First-principles data

| Compound | Space group | Case | Method | Result |
|---|---|---|---|---|
| Co3AgAl4 | Im-3m | - | EAM (force field) | C11 18.09 GPa; C12 66.89 GPa; C44 42.49 GPa |
| Co3Pd5 | P4/mmm | (001) plane strained biaxially by +3% | TM | average DOS within approximately ±0.2 eV of the Fermi level 0.948 states/eV per atom; spin polarization ratio near the Fermi energy -71.55 %; largest local spin magnetic moment μ_spin 2.064 μ_B |
| Ru3Ga | Fm-3m | - | DFT (PBEsol) | C12 257.8 GPa; C44 135.6 GPa; largest local spin magnetic moment μ_spin 0.919 μ_B; Poisson's ratio (Voigt–Reuss–Hill average) 0.398 |
| K2BaTa2O7 | I4/mmm | - | DFT (r2SCAN) | directionally averaged hole effective mass (harmonic mean) 1.690 m0 |
| LaIr2In9 | P6/mmm | - | MACE-MPA-0 (machine-learned potential) | C44 25.68 GPa; Poisson's ratio (Voigt–Reuss–Hill average) 0.378; polycrystalline P-wave velocity 3.199 km s⁻¹; S-wave velocity of the polycrystalline material 1.419 km s⁻¹; elastic Debye temperature θD 165.1 K |
| MnFeCo3Ni3 | Cccm | (001) plane strained biaxially by +1% | DFT (r2SCAN) | average DOS within approximately ±0.4 eV of the Fermi level 0.682 states/eV per atom; spin polarization ratio near the Fermi energy -57.11 %; largest local spin magnetic moment μ_spin 3.535 μ_B; ΔE vs. the undeformed cell 1.239 meV atom⁻¹; average in-plane stress (tensile positive) 1.648 GPa |
| Mg2AsP7 | P1 | -2% uniaxial strain along [001] | hybrid DFT (HSE06) | theoretical band-gap energy 1.02 eV |
| NbS2 (niobium disulfide) | Fmm2 | - | vdW-DF-cx | average DOS within approximately ±0.2 eV of the Fermi level 0.916 states/eV per atom; Fermi velocity averaged over the Fermi surface 2.384 10⁵ m/s |